Simulation summary

BaPtSi₃ (I4mm), (100) surface, 6.6 Å film by DFT-PBEsol -> surface energy 1.0 J/m2
Al₂PAs (Pmn2₁), neutral vacant aluminum site (Va_Al) (next to 3 As and 1 P), 32-atom cell by DFT-PBE (remark: doubtful: the moment doesn't fit the electron count, so bands are partly filled on this k-mesh) -> net spin moment of the cell 1.847 μB, largest spin moment on one atom 0.355 μB
K (Im-3m) by DFT-r2SCAN -> lattice constant a 5.347 Å, density 0.849 g/cm³, mean distance to the nearest neighbour 4.631 Å, mean distance from K to its 8 nearest neighbours 4.631 Å; vs measured: a = 5.333 Å (bcc, 293 K), density = 0.86 g/cm³ (cubic, 293 K)
TaWMo (Fmm2), (010) surface, 11.3 Å film by DFT-PBEsol -> work function 4.8 eV
ZnS, (101̄0)-oriented film, about 13 Å thick, with Se for the outermost S by DFT-PBEsol -> electron affinity 3.9 eV
ZrSiC2 (R3m) by DFT (LDA) -> mean electron effective mass 0.50 m_e
ZrGeSi (F222), (110) surface, 6.6 Å film by DFT-r2SCAN -> work function 3.9 eV
ZrTiSi₂ (Pmn2₁), (100) surface, 3.7 Å film by PET-OMat-S (machine-learned potential) -> surface energy 1.8 J/m2
zinc-blende SiGe (F-43m), (110) surface, 4.0 Å film, hydrogen-capped by HSE06@PBE -> calculated smallest direct gap 2.931 eV
BiSbTe₃ (C2/m) by PBE+D3(BJ) -> formation energy -0.2 eV/atom
AlSb (Cmc2₁), neutral vacant antimony site (Va_Sb), under +1.2% of biaxial strain in the (11-20) plane, 32-atom cell by DFT-PBEsol -> net spin moment of the cell 0.977 μB, largest spin moment on one atom 0.450 μB
SnGeBi₄Se₈ (Cm) by PET-OMAD-S+D3(BJ) (machine-learned potential) -> shear modulus (Hill average) 21.25 GPa, Young's modulus (Hill average) 54.27 GPa, Poisson's ratio (Hill average) 0.277
Te₂Se (C2), (100) surface, 10.8 Å film by PBE+D3 -> electron affinity 4.1 eV
MnVP₂ (Pmn2₁), (010) surface, 15.8 Å film by DFT-PBEsol (remark: doubtful) -> mean distance to the nearest neighbour 2.301 Å, distance between the film's outermost nuclei 14.81 Å, shortest distance between two atoms 2.285 Å
IrNiSi₂ (Pmn2₁), (100) surface, 12.2 Å film by optB88-vdW (remark: doubtful: it includes the strain energy of another functional's geometry) -> surface energy 2.1 J/m2
Cu₂GeSe₃ (Cc), (010) surface, 11.9 Å film by DFT-PBE -> ionization energy 4.8 eV
B11 ZrAg by DFT-PBEsol -> formation energy -0.2 eV/atom
Cu₂O (Pn3̄m), neutral interstitial oxygen (Oᵢ), 24-atom cell, Cu-rich by PET-OMat-S (machine-learned potential) -> formation energy 1.2 eV
Hf5ZrN6 (C2/m), (100) surface, 14.5 Å film by DFT-PBEsol -> work function 3.1 eV
Cu₂WS₂Se₂ (Cmm2) by optB88-vdW (remark: doubtful: it includes the strain energy of another functional's geometry) -> formation energy -0.4 eV/atom
Cd₂HgSTe₂ (Imm2) by rev-vdW-DF2 -> volume 33 Å³/atom
W₂MoSi₆ (C2/m), neutral vacant silicon site (Va_Si) (next to 3 Mo, 5 Si and 2 W), 27-atom cell by DFT-PBEsol -> density of states within about 0.4 eV of the Fermi level 0.353 states/eV per atom
YB6 (Pm-3m), neutral C interstitial, 28-atom cell, Y-rich by MACE-MPA-0 (machine-learned potential) -> formation energy 3.0 eV
rhombohedral Bi2Se3 (R-3m) by PBE+D3(BJ) -> formation energy -0.4 eV/atom; vs measured: formation enthalpy = -0.3016 eV/atom (298.15 K)